Calculated properties

| formula | symmetry | system | method | remark | result |
|---|---|---|---|---|---|
| gas-phase dissociative ionization e⁻ + Zn(NHMe)2 → Zn(NHMe) + NHMe⁺ (rearranged) + 2 e⁻ | - | - | CCSD(T)//ωB97X-D3(BJ) | not checked against measurements | thermochemical threshold energy at 0 K 9.42 eV |
| clean (111) facet of Cu | - | reaction HCOOH → O2CH* + H* (by O-H scission), 0.88 nm² cell, gas at 10 Pa | transition-state theory on optB88-vdW//r2SCAN+rVV10 | r2SCAN+rVV10 missed its lab check on sticking probabilities; assumes that the H is carried off | log10 of the net rate per site in s⁻¹, ignoring competing reactions (150 °C) 0.3; log10 of the net rate per site in s⁻¹, ignoring competing reactions (250 °C) 0.5; log10 of the net rate per site in s⁻¹, ignoring competing reactions (350 °C) 0.6; log10 of the net rate per site in s⁻¹, ignoring competing reactions (450 °C) 0.7 |
| substrate-free HfO₂ film 8 cation layers thick, cut parallel to the (110) plane of the monoclinic P21/c crystal | - | with 2 H2O taken up on each face per 38 Å² cell | r2SCAN+rVV10 | not checked against measurements | mean bond length of O bound to 3 cations (at the surface) 2.09 Å; mean Bader charge of O bound to 3 cations (at the surface) -1.30 e; mean bond length of OH bound to 1 cation (at the surface) 2.08 Å; mean Bader charge of OH bound to 1 cation (at the surface) -0.70 e; mean bond length of OH bound to 2 cations (at the surface) 2.17 Å; mean Bader charge of OH bound to 2 cations (at the surface) -0.69 e |
| amorphous InGaZnO₄ quenched at 3 K/ps | - | O atom (bonded to 1 In, 1 Ga and 1 Zn; to 1 In and 3 Zn without the defect; 1.64 Å from the defect) at an O vacancy holding one H (charge +1; as H on metal; the missing O was bonded to 1 In, 1 Ga and 1 Zn; nearest metals In at 1.7 Å, Ga at 2.1 Å, Zn at 2.2 Å, Zn at 2.8 Å and Ga at 3.0 Å) | HSE06 on r2SCAN geometries | such values missed their lab check; a learned potential made the glass | quadrupole coupling C_Q of ¹⁷O 5.17 MHz |
| atomic F on the Al/Sc-terminated Al3Sc(111) surface | - | 1.1 F atoms/nm², most stable site | RPBE on rescaled rev-vdW-DF2 geometries | the same calculation in rev-vdW-DF2 missed its lab check on pure metals | adsorption energy (F taken from gaseous HF minus ½ H2, negative if exothermic) -1.49 eV |
| gas-phase dissociative electron attachment e⁻ + Ta(O)Me → TaO⁻ + CH3 | - | - | PBE0-D3(BJ)//ωB97X-D3(BJ) | not checked against measurements | thermochemical threshold energy at 0 K 1.81 eV |
| W adatom on free-standing monovacancy graphene (one C atom missing) | - | at the transition state for passing through | r2SCAN+rVV10 | - | distance from the sheet's mid-plane 0.41 Å; Bader charge of W 1.53 e; Hirshfeld moment of W 1.39 μB; net spin moment 2 μB; shortest W-C distance 1.85 Å; deformation energy of the sheet 3.71 eV |
| low quartz (SiO₂) | - | Cᵢ defect, net spin 1 μB at charge +1 and 0 μB at charge 0 | HSE06 hybrid DFT | one charge is never the lowest (negative U); the same atoms are lower as another defect; such energies were too low in their lab check | vertical emission energy if radiative (electron capture at charge +1) 3.96 eV; vertical photoionization energy (electron release from charge 0) 6.46 eV; vertical emission energy if radiative (hole capture at charge 0) 1.36 eV; vertical photoionization energy (hole release from charge +1) 3.86 eV |
| SiHI₂ adspecies on the Si termination of TaSi₂(101̄2) | - | - | rev-vdW-DF2 | some starts fell apart, so it may be short-lived | shortest bond from adsorbate Si to surface Ta 2.57 Å; shortest bond from adsorbate I to surface Ta 3.12 Å; shortest bond from adsorbate I to surface Si 3.13 Å; longest I-Si bond length within the adsorbate 2.68 Å; Si-H bond length within the adsorbate 1.50 Å |
| diamond cubic Si | #227 | In(Si) defect, charge 0, spin 1/2, about Cs symmetry, nucleus: Si with 4 Si at 2.35 to 2.36 Å, 6.14 Å from the atom with the most spin, mean of 2 alike | r2SCAN on HSE06 geometries | the cell is far too small for this state; the isotropic part lacks core polarization | isotropic ²⁹Si hyperfine coupling a -4.37 MHz; axial ²⁹Si hyperfine coupling b (A∥ = a + 2b) -2.95 MHz |
| zinc-blende GaAs | F-43m | Pt on Ga's site | HSE06 hybrid DFT | - | distance from the Pt atom to its nearest neighbour, As (charge -2) 2.40 Å; displacement of the Pt atom from the lattice site (charge -2) 0.08 Å |
| a shorted capacitor of wurtzite GaN (0001) between Co(0001) electrodes | - | 8 cation planes thick, hcp Co strained to fit the film, abrupt single-domain model | RPBE on r2SCAN+rVV10 geometries | the same calculation in r2SCAN+rVV10 missed its lab check; an electrode reconstructed; includes any change in the interface's bonding | change in the electron barrier on polarization switching (pointing away from the electrode minus toward it) -0.47 eV |
| free-standing monolayer 1T-PtSe2 with two Se vacancies, one in each face and as close as they can be | - | in a periodic sheet of 46 atoms | HSE06+rVV10 on r2SCAN+rVV10 geometries | - | highest filled level relative to the vacuum -5.77 eV; lowest empty level relative to the vacuum -4.76 eV |
| H diffusion into the Ru(101̄0) surface | - | 1.4 H atoms/nm², from its most stable site up to 2.15 Å deep to that 2.15 to 4.3 Å deep | RPBE on rescaled rev-vdW-DF2 geometries | - | overall barrier (without zero-point energy) 0.59 eV |
| an isolated pair of neutral Pd and Ba atoms | - | lowest electronic state found, head-on collision, by centre-of-mass energy | scalar-relativistic CCSD(T) | not checked against measurements; less sure, as one determinant describes the pair poorly | distance of closest approach (at 1000 eV) 0.726 Å |
| a 5-atom Pt cluster on bare α-Al2O3(0001) | - | lowest flat-lying form | r2SCAN+rVV10 | the flat form isn't level | shortest Pt-Pt distance within the cluster 2.46 Å; shortest distance to a surface O atom 2.11 Å; net Bader charge on the cluster -0.68 e; net Hirshfeld spin moment on the cluster 0.0 μB; adhesion energy against the free cluster frozen in this shape (positive if bound) 6.68 eV |